Relaxed structures from a DFT study of the reaction SiH2I2* → SiH2I* + I* on Si-terminated tetragonal MoSi2(112) precovered with 6.5 Br per nm²

They can include metastable forms and reference structures, such as a clean host or a free molecule. Learned potentials proposed many of the starting structures, and made any amorphous part.

A slab (Br8Mo24Si60), relaxed in rev-vdW-DF2 with the first 48 atoms held:
92
Lattice="12.8556 0 0 -3.222 9.6417 0 0 0 27.5" pbc="T T F"
Si 3.178 3.18 6
Si 9.606 3.18 6
Si -0.039 6.394 6
Si 6.389 6.394 6
Si 3.172 9.608 6
Si 9.6 9.608 6
Si 5.609 2.397 6.673
Si 12.036 2.397 6.673
Si 2.392 5.611 6.673
Si 8.82 5.611 6.673
Si -0.825 8.825 6.673
Si 5.603 8.825 6.673
Mo 1.581 1.583 7.321
Mo 8.009 1.583 7.321
Mo 4.793 4.797 7.321
Mo 11.22 4.797 7.321
Mo 1.576 8.011 7.321
Mo 8.004 8.011 7.321
Si 3.982 0.769 7.968
Si 10.41 0.769 7.968
Si 0.765 3.983 7.968
Si 7.193 3.983 7.968
Si 3.977 7.197 7.968
Si 10.404 7.197 7.968
Si 3.196 3.199 8.641
Si 9.624 3.199 8.641
Si -0.02 6.413 8.641
Si 6.407 6.413 8.641
Si 3.191 9.627 8.641
Si 9.619 9.627 8.641
Mo 5.597 2.385 9.289
Mo 12.024 2.385 9.289
Mo 2.38 5.599 9.289
Mo 8.808 5.599 9.289
Mo -0.836 8.813 9.289
Mo 5.591 8.813 9.289
Si 1.57 1.571 9.937
Si 7.997 1.571 9.937
Si 4.781 4.785 9.937
Si 11.209 4.785 9.937
Si 1.564 7.999 9.937
Si 7.992 7.999 9.937
Si 4 0.787 10.609
Si 10.428 0.787 10.609
Si 0.784 4.001 10.609
Si 7.212 4.001 10.609
Si 3.995 7.215 10.609
Si 10.423 7.215 10.609
Mo 3.185 9.615 11.229
Mo 3.186 3.202 11.273
Mo 9.609 3.211 11.268
Mo -0.027 6.403 11.325
Mo 6.403 6.381 11.251
Mo 9.626 9.605 11.272
Si 5.571 2.426 11.86
Si 12.052 2.399 11.859
Si 2.367 5.631 11.921
Si 8.808 5.612 11.89
Si -0.817 8.809 11.87
Si 5.574 8.839 11.877
Si 8.095 1.515 12.608
Si 1.598 1.615 12.595
Si 4.892 4.767 12.601
Si 7.961 7.995 12.625
Si -1.593 4.798 12.737
Si 1.655 8.053 12.668
Mo 4.02 0.807 13.109
Mo 10.473 0.787 13.093
Mo 0.807 3.95 13.199
Mo 7.258 4.027 13.237
Mo 4.06 7.232 13.158
Mo 10.374 7.226 13.261
Si 9.663 3.023 13.816
Si 6.45 6.37 13.825
Si 12.812 0.012 13.88
Si -0.138 6.855 13.885
Si 3.13 2.975 13.951
Si 6.199 1.691 14.062
Si 3.091 5.277 14.278
Si -0.759 2.352 14.481
Si 9.294 5.228 14.483
Si 6.008 8.673 14.477
Si 2.918 9.04 14.524
Si -0.934 9.366 14.508
Br 0.669 5.324 15.587
Br 9.277 7.991 15.662
Br 6.461 3.268 15.792
Br 12.065 2.236 16.744
Br 9.474 4.936 16.742
Br 2.475 8.674 16.712
Br 6.02 8.754 16.747
Br 2.362 0.002 16.756
